## BaGa3Sn in I4mm
r²SCAN results
bulk modulus: 49 GPa

## Ca9Si5 in P63/m
r²SCAN results
bulk modulus: 42 GPa

## LaZn4Ga3 in No. 123
r2SCAN+rVV10 results
bulk modulus: 81 GPa

## Sr2Ir3O8 in No. 166
r²SCAN results
bulk modulus: 129 GPa

## Mo3Ni3C in No. 227
r²SCAN results
bulk modulus: 284 GPa

## LiBi in P4/mmm
r²SCAN results
bulk modulus: 38 GPa

## LaRu2AsN in Cmcm
r²SCAN results
bulk modulus: 173 GPa

## Y2RhGa in P21/m
r²SCAN results
bulk modulus: 80 GPa

## Zr5Al3C in P63/mcm
r²SCAN results
bulk modulus: 109 GPa

## Cs2In2Sb3 in No. 14
r2SCAN+rVV10 results
bulk modulus: 21 GPa

## Cu5Sn2Te7 in No. 5
r2SCAN+rVV10 results
bulk modulus: 57 GPa

## ZnIn2SnP4 in No. 82
r2SCAN+rVV10 results
bulk modulus: 73 GPa

## Sr3Co2O6 in No. 167
r²SCAN results
bulk modulus: 133 GPa

## Sr4Pd3Ge in No. 25
r²SCAN results
bulk modulus: 38 GPa

## PaIr3 in No. 221
r²SCAN results
bulk modulus: 275 GPa

## ZrTiIr in I4mm
r²SCAN results
bulk modulus: 170 GPa

## Mn2HfS6 in No. 164
r2SCAN+rVV10 results
bulk modulus: 38 GPa

## Tb2Au2In in No. 127
r2SCAN+rVV10 results
bulk modulus: 95 GPa

## YGa3N4 in No. 8
r²SCAN results
bulk modulus: 158 GPa

## RbLiHPO3 in C2
r2SCAN+rVV10 results
bulk modulus: 36 GPa

## Ta2NbC2 in No. 15
r²SCAN results
bulk modulus: 255 GPa

## Zr2Ta4Al7 in No. 166
r²SCAN results
bulk modulus: 148 GPa

## Cs3Mn2Br7 in No. 139
r2SCAN+rVV10 results
bulk modulus: 23 GPa

## huntite-type HoFe3(BO3)4 in No. 155
r2SCAN+U results
bulk modulus: 184 GPa